Calculated properties

We ran r2SCAN on interstitial H at the coincidence interface of Si-terminated NiSi2(111) with O-terminated α-quartz SiO2(0001) (one solute atom per 0.88 nm², matched at 7:4 surface cells, rotated by 19.1°, SiO2 strained by 2.4% and 2.4%) (remark: not checked against measurements; an idealized interface, with no sites tried inside the SiO2; the partner has distorted; the conductor would break within itself first; the bare oxygen-rich face may have a lower form) and found that its fracture-surface segregation energy of an interstitial solute relative to bulk NiSi₂, solute on the NiSi₂ side (negative if bound) is -2.46 eV.